Calculated properties

[PBEsol] a single Mo adatom on Cu(111) with Cr in a quarter of its top layer (remark: functionals disagree on its spin; the added element's arrangement is assumed): shortest distance to an Cr atom at the most stable adsorption site = 1.87 Å, elevation above the unadsorbed surface's outermost atom at the energetically lowest site = 1.47 Å, Bader charge at the most stable site = 0.28 e, adatom spin moment magnitude (Hirshfeld) at the preferred adsorption site = 0.48 μ_B